Ta$_{2}$WAu (Fm$\bar{3}$m, No. 225)
functional: r²SCAN
magnetic moment: 0.00 μ_B/atom

CdBeSeS (Cc, No. 9)
functional: r²SCAN+rVV10
B$_{0}$: 72 GPa

(101) LiHg$_{2}$InS$_{4}$ surface (I$\bar{4}$, No. 82)
functional: r²SCAN
remark: may be polar
surface energy σ: 0.45 J/m2

Mg8Ag7Bi (P4/mmm)
functional: r²SCAN
B$_{0}$: 65 GPa

Bi$_{3}$Te$_{2}$S (P$\bar{3}$m1, No. 164)
functional: r²SCAN+rVV10
calculated band gap: 0.00 eV

Cr$_{7}$ThTiSn$_{8}$As$_{7}$O$_{48}$ (C2, No. 5)
functional: r²SCAN+U
E$_{form}$: -1.98 eV atom⁻¹

YAl$_{2}$Si$_{2}$ (P$\bar{3}$m1, No. 164)
functional: r²SCAN
mass per unit volume: 3.30 g/cm3
energy relative to competing phases: -12 meV atom⁻¹
atomization energy per atom: 4.54 eV atom⁻¹
total DOS at the Fermi energy: 0.31 per eV per atom

RbTi$_{8}$BeBi$_{4}$ (I$\bar{4}$, No. 82)
functional: the learned potential PET-MAD, at its own relaxed structure and not DFT's
volume after relaxation with a machine learning potential: 26.06 Å³/atom
E$_{f}$ (MLIP energies, MLIP-relaxed geometries): -0.113 eV atom⁻¹
machine-learned force field energy above the hull of competing phases at MLFF-optimised geometries: 192 meV atom⁻¹